Computed values

Calculations on the gas-phase reaction Si(CH3)3(OC(CF3)(CHC(CF3)(O))) → Si(CH2)(CH3)(OC(CF3)(CHC(CF3)(O))) + CH4 with rev-vdW-DF2//PBE0-D3(BJ) (remark: not checked against measurements) yield a reaction enthalpy at 298 K of 109.5 kJ/mol.
With ωB97M(2)//PBE0-D3(BJ), we obtain for the gas-phase reaction GaH2(NHMe) → GaH + MeNH2 (remark: not checked against measurements) a reaction enthalpy at 298 K of 120.8 kJ/mol.
Calculations on the gas-phase reaction InMe2(nPr) → InHMe2 + propene with ωB97M(2)//PBE0-D3(BJ) (remark: not checked against measurements) yield a reaction enthalpy at 298 K of 93.1 kJ/mol.
With PW6B95-D3(BJ)//ωB97X-D3(BJ), we obtain for the gas-phase reaction NH3 + SiF(OSiH3)3 → HF + Si(NH2)(OSiH3)3 (second reactant: a molecular model of a fluoride; surface modeled: silica) (remark: not checked against measurements) a reaction enthalpy at 298 K of 84.6 kJ/mol.
Calculations on the gas-phase oxidative addition Ru(CH3)Cp(CO) + SiH4 → RuH(SiH3)(CH3)Cp(CO) with PBE0-D3(BJ)//ωB97X-D3(BJ) (remark: the same calculation in ωB97M-V missed its lab check on transition metals' reaction enthalpies; the bond is only partly broken in the product) yield a reaction enthalpy at 298 K of -158.3 kJ/mol.
With ωB97M-V//PBE0-D3(BJ) in PySCF, we obtain for the gas-phase reaction CH3CH2CH2CH3 → CH3CH2CH2 + CH3 (remark: not checked against measurements) a reaction enthalpy at 298 K of 375.1 kJ/mol.
Calculations on the gas-phase reaction Pt(CH3)2(CO)2 → Pt(CH3)(CO)2 + CH3 with rev-vdW-DF2//PBE0-D3(BJ) (remark: not checked against measurements) yield a reaction enthalpy at 298 K of 254.9 kJ/mol.
With ωB97M(2)//PBE0-D3(BJ), we obtain for the gas-phase reaction SiCl3N(CH3)2 → SiCl3NCH3 + CH3 a reaction enthalpy at 298 K of 373.4 kJ/mol.